First-principles data

[r2SCAN+rVV10] fluorinated MgO(111) surface (13.1 bridging F/nm²) after substitution of 3.3 O/nm² with 2 F per O, 0.92 nm² surface cell (remark: a rebuilt layer, which a real surface needn't reach; from a provisional projection): ICOHP before modification, averaged over the intact back bonds to the F and O neighbors of surface Mg that goes on to bind 1 added F = -1.36 eV, modified-surface average ICOHP of uncleaved back bonds to fluorine and oxygen, for surface magnesium bound to 1 of the introduced fluorine atoms = -1.39 eV
[PBEsol on rescaled r2SCAN geometries (VASP)] indium antimonide (space group F-43m, No. 216), substitutional Sn on the Sb site at the (111) intrinsic stacking fault, charge state -1 (remark: not checked against measurements; uncertain by about 0.005 eV from the potential step across the fault): dopant segregation energy at the site closest to the fault plane, taken from the side of the polar fault with the lower dopant energy, negative values meaning segregation is favored = 0.020 eV, dopant segregation energy at the most favorable site near the fault, taken from the side of the polar fault with the lower dopant energy, negative values meaning segregation is favored = 0.003 eV
[optB88-vdW//rev-vdW-DF2] bond scission in adsorbed HfNBr2 yielding HfBr2* + N* on the Hf/N termination of HfN(100) (remark: the same calculation in rev-vdW-DF2 missed its lab check; the program warned about an electronic state): barrier height from the adsorbed reactant to the transition state = 3.05 eV
[DLPNO-CCSD(T)/CBS//B3LYP-D4 plus ωB97M-V/SMD solvation] H2O2 + Si(SiH3)3(SiH2OH) reaction yielding H2O + Si(SiH3)3(OSiH2OH) in water, 1 M in pure H2O, no dissociation, no explicit solvent waters (remark: checked against only a few measurements): reaction Gibbs energy Δ_rG at 25 °C = -505.6 kJ mol⁻¹